Computed values

α-cristobalite SiO2(101) at a single-silanol coverage of 4.9 groups/nm², etch step (*O)3TiF + HCl(g) → (*O)2TiClF···*OH (HCl adding across the Ti-O back bond; Ti in place of the reacting Si atom), 1.63 nm² cell by r2SCAN+rVV10 (remark: charges from the smooth valence density) => transition-state Bader charge summed over all atoms of the incoming gas -0.07 e, combined Bader charge of the atoms originally in the gas phase, with the products still adsorbed 0.07 e